DFT results

Calculations on a V atom (in C6H16O4V; bonded to 4 O, and to O of the surface) of the adsorbed product of the step O-VO(OiPr)2* + H2O → O-V(OH)2(OiPr)2* (earlier: VO(OiPr)3 binds at O-H and loses OiPr as iPrOH) on α-cristobalite SiO2(101) surface with 4.9 single silanol groups per nm² (coverage 0.61 per nm²) with r2SCAN+rVV10 (remark: the product may have lower forms) yield a shortest V-O bond distance of 1.73 Å, a longest V-O bond distance of 1.92 Å, a distance from adsorbate V to the bonded surface O atom of 1.83 Å and a Δz above the uppermost heavy atom of the adsorbate-free surface of 1.4 Å.
With HSE, we obtain for Ca on Hf's site next to Sn on Hf's site in monoclinic HfO2 in P21/c (charge -1, spin 1/2, about C1 symmetry, nucleus: Sn with 6 O at 2.00 to 2.13 Å, part of the defect, 2.0 Å from the atom with the most spin) (remark: this charge is never the stable one) a spin-up minus spin-down electron count in the atom's Voronoi cell of -0.007 electrons, an atomic s spin population ρ_s (PAW sphere) of -0.003 electrons, a p-projected spin magnetization within the atom's PAW sphere of -0.006 electrons, a N_d↑ − N_d↓ in the atom's PAW sphere of -0.002 electrons and a f-orbital spin population in the atom's PAW sphere of 0.001 electrons.
Calculations on vacancy-mediated migration of bismuth in titanium carbide TiC in Fm-3m (on C's site, paired with a vacancy of C) with optB86b-vdW on r2SCAN geometries (remark: not checked against measurements) yield a solute–vacancy binding enthalpy at 0 K (positive when the pair is bound) of 0.16 eV.
Calculations on an O vacancy with added Se near the interface of amorphous SiO2 on amorphous InGaZnO4 (1.3 Å into the amorphous InGaZnO4 from interface 1) with HSE (remark: one site in one model; the passivant doesn't stay bonded at the defect; includes a wider rearrangement of the stack; an unsure charge correction; this method missed its lab check) yield a +6/+4 trap level above the valence band edge of amorphous InGaZnO4 of 1.42 eV.
Calculations on a nitrogen substitutional on oxygen next to a nitrogen substitutional on oxygen in cubic Y2O3 in Ia-3 (charge +1, spin 1/2, about C2 symmetry) with DD-PBE0 on HSE06 geometries yield a net spin magnetization summed over all N sites of 0.89 electrons, a net spin magnetization summed over all O sites of 0.02 electrons and a net spin magnetization summed over all Y sites of 0.08 electrons.
With r2SCAN on HSE06 geometries, we obtain for Al on Zr's site next to Y on Zr's site in HfZrO4 in Pc (polar orthorhombic phase, Hf and Zr in alternate (001) planes, charge -1, spin 1/2, about C1 symmetry, nucleus: Hf with 7 O at 2.03 to 2.30 Å, 2.3 Å from the atom with the most spin) (remark: this charge is never the stable one) a spin-up minus spin-down electron count in the atom's Voronoi cell of -0.007 electrons.
With r2SCAN on HSE06 geometries, we obtain for hydrogen in an interstitial position next to an iron substitutional on gallium in monoclinic Ga2O3 (charge 0, spin 2, on the Ga site with 6 O at a mean 2.00 Å, about C1 symmetry, nucleus: O with 2 Ga at 1.80 to 1.89 Å and 1 Fe at 2.06 Å, 2.06 Å from the atom with the most spin) (remark: in a test radical the isotropic part was over 25% off the all-electron value) a ¹⁷O isotropic hyperfine coupling constant of -12.8 MHz and an axial component of the ¹⁷O hyperfine tensor, (A∥ − A_iso)/2 of -1.85 MHz.
Calculations on the aqueous cleavage of the Si-O bond of Si(OH)2-O in the ring Si(OH)2O(SiH2O)2 (a cluster model of strained SiO2) by HF2⁻ with NH4⁺ (3 further explicit waters, etchant at 1 mol/L, its parts already together, associative path) with r2SCAN-D4/SMD//B3LYP-D4 (remark: this method missed its lab check; the change with temperature is unreliable) yield a log10 of the pseudo-first-order Eyring rate constant per bond in s⁻¹ at 80 °C and 1 mol/L preassociated etchant of 5.0.
Calculations on oxygen in an interstitial position next to nitrogen on a lattice site in Ge (at the measured lattice, charge 0, spin 1/2, about C1 symmetry, nucleus: Ge with 4 Ge at 2.45 Å, 4.03 Å from the atom with the most spin, the lower in isotropic coupling's size of 2 such) with HSE (remark: rough, as it's sensitive to the k-mesh; the isotropic part lacks core polarization) yield an a_iso(⁷³Ge) of -12.2 MHz and a ⁷³Ge anisotropic hf coupling A_aniso (A∥ = A_iso + 2A_aniso) of -2.10 MHz.
Calculations on bismuth on a lattice site next to gold on a lattice site in Si (charge +1, spin 3/2, about C3v symmetry, nucleus: Si with 4 Si at 2.34 to 2.36 Å, 6.4 Å from the atom with the most spin, mean of 3 alike) with DD-PBE0 on HSE06 geometries (remark: the ground state is unsure; the isotropic part lacks core polarization) yield an isotropic hyperfine constant a(²⁹Si) of -1.51 MHz and an axial component b of the ²⁹Si hyperfine tensor (A∥ = a + 2b) of -1.24 MHz.
Calculations on the reaction Ge-Ge + H2S → Ge-SH + H-Ge of one molecule with one Ge-Ge bond in amorphous GeSe (at one 2.6 Å bond picked as typical, with the attacked Ge bonded to 3 Se and 1 Ge, and the leaving Ge to 2 Se and 1 Ge at angles of 94° and 103° to the bond) with PBE0-D3(BJ) on r2SCAN+rVV10 geometries (remark: barely checked against measurements; a learned potential made the glass; other bonds change too; probably about 0.2 eV too low, to judge by coupled cluster on molecules; includes the molecule's move from another atom, where it may react more easily; the attacked bond doesn't fully break) yield an energy barrier relative to the most stable pre-reaction complex at the bond of 1.27 eV.
With r²SCAN, we obtain for a titanium vacancy defect in anatase TiO2 in I41/amd (net spin 2 μB at charge 0 and 1 μB at charge -1, in a metastable form at charge -1) (remark: one charge is never the lowest (negative U); such energies were too low in their lab check) a vertical excitation energy from the defect level to the CBM, initial charge state -1 of 2.35 eV.
Calculations on a silicon substitutional on germanium next to an aluminum substitutional on germanium in α-quartz GeO2 in P3121 (charge 0, spin 1/2, about C1 symmetry, nucleus: O with 1 Ge at 1.82 Å and 1 Al at 1.87 Å, with the most spin) with DD-PBE0 on HSE06 geometries (remark: HSE06, which gave the structure, may spread the hole too far) yield a ¹⁷O isotropic hyperfine coupling constant of -56.4 MHz, an axial component of the ¹⁷O hyperfine tensor, (A∥ − A_iso)/2 of -132 MHz, a quadrupolar coupling constant χ of oxygen-17 of -13.8 MHz and a spin-up minus spin-down electron count in the atom's Voronoi cell of 0.886 electrons.
Calculations on a C atom (in C2H6N; bonded to 3 H and N; one of 2 alike) of the adsorbed product of the step SiMe3* → SiMe2* + Me* (earlier: SiMe3(NMe2) dissociates at its bond to NMe2) on adsorbate-free Pt (111) facet (coverage 0.94 per nm²) with PBEsol ΔSCF on r2SCAN+rVV10 geometries (remark: not checked against measurements; the program warned about the relaxation's electronic state; the product may have lower forms) yield a core-level C 1s binding-energy shift (relative to C bonded to 3 H and N in gaseous SiMe3(NMe2), after adding the adsorbate-free surface's work function) of -0.49 eV.
Calculations on the reaction N2H4* → 2 NH2* on Mo(110) precovered with 12.5 CO per nm² (1.12 nm² cell) with harmonic transition-state theory on r2SCAN+rVV10//rev-vdW-DF2 (remark: the same calculation in rev-vdW-DF2 missed its lab check on clean surfaces' barriers; any barrier to entering the layer is left out) yield a log10 of the reactive uptake coefficient at 300 °C, excluding site blocking by the layer of -0.2.
With BEEF-vdW on rescaled rev-vdW-DF2 geometries, we obtain for silicon in-diffusion at Ir(111) (1.7 Si atoms/nm², from its most stable site on the surface to that 2.15 to 4.3 Å deep) (remark: not checked against measurements; the saddle leads to a state with a displaced host atom) an overall energy barrier without zero-point correction of 4.26 eV.
Calculations on the formation of RhHCl3F from RhCl3 and HF by gas-phase oxidative addition with r2SCAN-D4//ωB97X-D3(BJ) (remark: the same calculation in ωB97M-V missed its lab check on transition metals' reaction enthalpies; a ground state's spin is unsure; a species has a lower, rearranged form) yield a molar reaction enthalpy Δ_rH at T = 298 K of 83.4 kJ/mol.
With r2SCAN with half a core hole, we obtain for an O atom (neighbours Ga at 1.82 Å (which has 5 O), Ga at 1.97 Å (5 O), In at 2.09 Å (5 O)) in amorphous In-Ga mixed oxide with a molar In-to-Ga ratio of 1:2 (defect-free, quenched sample 5, 1 eV broadening, energy scale calibrated to ZnO's measured peak) (remark: such values missed their lab check; a learned potential made the glass) an E_onset (O K-edge, σ = 0.25 Mb) of 531.53 eV, a centre of gravity of the oxygen K-edge X-ray absorption spectrum over 528–548 eV of 539.45 eV, a X-ray absorption peak energy E_p (O K edge, 1st of 3 peaks) of 533.2 eV, an energy of the 2nd of 3 peaks in the O K-edge XANES of 536.1 eV and an energy of the 3rd of 3 peaks in the O K-edge XAS spectrum of 540.2 eV.
With rev-vdW-DF2, we obtain for the band of the antisymmetric Si-C stretch of CH3 bonded to Si (mixed with the rock of CH3 bonded to Si; one mode per cell) at the reacting site after the step O-H* + SiMe3(NMe2) → O-SiMe3* + HNMe2 on hydroxylated α-Al2O3(1-102), with 4.1 terminal OH and 4.1 bridging OH per nm² (1.2 nm² cell) (remark: the product may have lower forms) an average length of the stretching bonds of 1.879 Å.
With HSE06 on r2SCAN+rVV10 geometries, we obtain for wurtzite ZnS with Cd on 16.7% of the cation sites (stress-free, one quasi-random Zn40Cd8S48 cell, lowest unconstrained path found for polarization reversal in 48 formula units) (remark: not checked against measurements) a polarisation switching barrier of 69.7 meV per formula unit.
With harmonic transition-state theory on rev-vdW-DF2, we obtain for the elementary step Al(C2H5)2(Cp)* -> Al(C2H5)2* + (Cp)* on the Al/Ru-terminated RuAl(110) slab (remark: this method missed its lab check on barriers; an adsorbate's ring lies on the surface, and has nearly left its metal) a base-10 logarithm of the forward reaction rate constant in s⁻¹ at 200 °C of 11.4, a base-10 logarithm of the forward reaction rate constant in s⁻¹ at 300 °C of 11.9 and a base-10 logarithm of the forward reaction rate constant in s⁻¹ at 400 °C of 12.2.
With r2SCAN+rVV10, we obtain for a Pca2_1 ZrO2 (100) slab in vacuum (6 cation layers) (polar axis c, 1×2 cell, bare, doped with 2 Lu for Zr and 1 O vacancy per 51 Å² cell, dopants in the outermost cation layer) (remark: this method missed its lab check; the doped film is only metastable; the doped film is only metastable with the dopants in the middle; includes a rearrangement of a face with the dopants in the middle) a segregation energy of Lu from the film's middle, negative if favorable of -0.278 eV per Lu.
With GGA-PBEsol, we obtain for a single Mn adatom at a type-A step edge (square microfacet) of Rh(111) a shortest distance to an Rh atom at the bottom of the step of 2.48 Å, a net Bader charge at the bottom of the step of 0.67 e and an unsigned Hirshfeld atomic spin moment at the foot of the step of 3.97 μ_B.
With PBEsol on rescaled r2SCAN geometries, we obtain for the interstitial-substitutional C-F pair, with F replacing Ru and displaced from the ideal lattice site, in Ru in P63/mmc (96-site supercell) (remark: not checked against measurements; may include binding to the vacancy beside F; the interaction reaches far, so further shells and periodic images may matter; only an order of magnitude, with no vibrational entropy) a common logarithm of the equilibrium pair formation constant at 100 °C (pairs over the product of unbound solutes, each normalised per host atom, at infinite dilution) of 12.1 and a common logarithm of the equilibrium pair formation constant at 400 °C (pairs over the product of unbound solutes, each normalised per host atom, at infinite dilution) of 6.9.